DFT results

Task: estimate the ωB97M-V/C-PCM//B3LYP-D4 with no outer waters result for the reaction [Pd(C3H4N2)(H2O)3]²⁺ + C3H4N2 ⇌ [Pd(C3H4N2)2(H2O)2]²⁺ + H2O in aqueous solution (ligand, in any protonation state: imidazole) (remark: the same calculation in ωB97M-V/SMD missed its lab check).
Answer: log10 of the binding constant at 25 °C 15.3

Task: estimate the HSE06 result for t-phase (P42/nmc) HfO2 with Ca dopants on 3.12% of cation sites and both compensating (1.56%) and uncompensated (1.56%) vacancies on the O sublattice (zero pressure, one Hf31CaO62 SQS) (remark: not checked against measurements; the tetragonal cell is distorted, and is tetragonal only on average).
Answer: mean optical permittivity 4.50